With DFT-r2SCAN, we obtain for Sr3Pt4Zn4 (space group Immm) a bulk modulus B of 78 GPa.

Calculations on O9P2Ti2 (space group No. 2) with DFT-r2SCAN yield a bulk modulus B of 28 GPa.

With DFT-r2SCAN, we obtain for HfPd2Sc (space group No. 225) a bulk modulus B of 141 GPa.

Calculations on Ag3Bi3SnSe8 (space group R-3m) with r2SCAN+rVV10 yield a bulk modulus B of 57 GPa.

With DFT-r2SCAN, we obtain for Ba2YCu2InO7 (space group P4/mmm) a bulk modulus B of 116 GPa.

With DFT-r2SCAN, we obtain for CaPPd5 (space group No. 123) a bulk modulus B of 136 GPa.

Calculations on Ti2WO6 (space group C2/m) with r2SCAN+U yield a bulk modulus B of 235 GPa.

Calculations on CoLaRuSi2 (space group No. 119) with DFT-r2SCAN yield a bulk modulus B of 123 GPa.